DFT results

Nb₂WTiO₈ (Pm) by GGA-PBE => theoretical band gap 0.00 eV
SnS₂ (I-42d), shear strain of +1.2% between the [001] and [110] directions by revPBE => hole mass (harmonic mean over directions) 0.509 m_e
SnCP₂H₅I₃ (Amm2) by GGA-PBE => electron effective mass 0.36 m_e
CsLuAg₈Sb₄ (C2/m) by r²SCAN => volume 23.7 Å³/atom
B3 AlAs, [001] axis strained uniaxially by +1.2% by GGA-PBE => hole mass (harmonic mean over directions) 0.238 m_e, energy relative to the unstrained cell 0.760 meV/atom, uniaxial stress, positive in tension 0.891 GPa
Mn6AlSn (P-6m2) by GGA-PBE (remark: not the ground state) => formation energy 0.06 eV/atom
Mg₂LaMn₉ (P6₃/mmc) by GGA-PBE => magnetic moment 0.51 μB/atom
zinc-blende InP, +2% (001) biaxial strain by GGA-PBE => energy relative to the unstrained cell 5.369 meV/atom, mean in-plane stress, positive in tension 1.598 GPa